Computed values

When monoclinic YZrTaN<sub>3</sub> (P2<sub>1</sub>/m) is calculated with r²SCAN, the second-order elastic constant C<sub>44</sub> is 157 GPa, the second-order elastic constant C<sub>55</sub> is 115 GPa, the second-order elastic constant C<sub>66</sub> is 124 GPa, the second-order elastic constant C<sub>15</sub> is 15.9 GPa, the second-order elastic constant C<sub>25</sub> is -11.0 GPa and the second-order elastic constant C<sub>35</sub> is 4.3 GPa.
We ran r2SCAN+U on Ni4TiGeO8 (F-43m) and found that its second-order elastic constant C<sub>11</sub> is 296 GPa, its second-order elastic constant C<sub>12</sub> is 153 GPa and its second-order elastic constant C<sub>44</sub> is 87.2 GPa.